First-principles data

| Crystal | System | Method | Remark | Binding energy (positive if bound) relative to interstitial H 3.5 Å into the amorphous SiO2 (Fermi level at the VBM of amorphous La2O3) [eV] |
|---|---|---|---|---|
| missing O atom with H added, near the boundary of amorphous La2O3 on amorphous SiO2 | depth in a-La2O3 = 0.5 Å, relative to interface 1 | HSE06 | one site in one model; the defect moves or rebonds away from this site; a lower state of another sort isn't counted; a lower structure may be missing; the passivant doesn't stay bonded at the defect; a nearby site is lower; includes a wider rearrangement of the stack; an unsure charge correction; not checked against measurements | 0.60 |